Within DFT (r2SCAN), Be$_2$LuCaB$_2$ (P-6m2, no. 187) is found to have a volume of 13.9 A^3/atom. Within DFT (r2SCAN), SnCu$_4$Zr (F-43m, no. 216) is found to have a volume of 14.8 A^3/atom.